Stillinger-Weber (force field) gives ordered Cd$_{0.6}$Zn$_{0.4}$S$_{0.8}$Se$_{0.2}$ (space group R3m) (under uniaxial strain of -0.5% in the [11$\bar{2}$0] direction) a lowest zone-centre optic mode frequency (negative when imaginary) of 47.32 cm-1.

r²SCAN+SOC gives LiZn$_2$GaPb (space group I$\bar{4}$m2) a volume of 21.2 Å3/atom.

r2SCAN meta-GGA predicts that ordered Sr$_{0.5}$Ca$_{0.5}$Mn$_2$Ge$_2$ (space group Cmmm) has a lowest zone-centre optic mode frequency (negative when imaginary) of 74.60 cm-1.

In the lab, GaSe (R3m) shows a highest zone-centre phonon of 307.4 cm⁻¹ (γ, single crystal, 298 K, A1 mode, Raman scattering). DFT-LDA predicts that 3R-GaSe (remark: without LO-TO splitting) has a highest optical phonon frequency at Γ of 312 cm-1.

PET-OMat-S (machine-learned potential) gives Pt$_2$NiCuAl$_2$ (space group R3m) a bulk modulus B$_0$ of 133 GPa.

DFT (PBEsol) predicts that Rb$_2$SeO$_2$F$_4$ (space group I4/mmm) has a static dielectric constant ε$_0$ of 5.8.

r2SCAN meta-GGA predicts that Zn$_6$S$_5$O (space group Pm) has a calculated min. direct gap of 1.434 eV.

r2SCAN meta-GGA gives ZrSn$_2$S$_5$Se (space group Cm) a calculated min. direct gap of 1.037 eV.